Calculated properties

Compound  Case  Method  Remark  Binding energy of the Co 2p3/2 photoemission line (zero at the Fermi level, calibrated using one measured line) [eV]
clean Co(0001) surface  surface Co atom (bonded to 9 Co, and to 2 C and Ru of the adsorbate; level with the adsorbate-free surface's top heavy atom) beside the adsorbed product of the step Ru(dmbd)(CO)3 → Ru(dmbd)(CO)2* + CO* (dmbd = 2,3-dimethylbutadiene), coverage 1.19 per nm²  PBEsol ΔSCF on r2SCAN+rVV10 geometries  its lab check passed, but had no case like this; its calibration, in a metal, may not carry over; the product may have lower forms; about the mean of a spin-split line  778.28
clean CoSi₂(111) with the surface stacking sequence Si/Co/Si  surface Co atom (bonded to 7 Si, and to Zr of the adsorbate; 0.6 Å below the adsorbate-free surface's top heavy atom; one of 3 alike) beside reacted ZrCl4 (split into Cl3Zr (on Co and Si) and Cl (on Co and Si)), coverage 0.91 per nm²  PBEsol ΔSCF on r2SCAN+rVV10 geometries  its lab check passed, but had no case like this; its calibration, in a metal, may not carry over; other products may be lower  778.46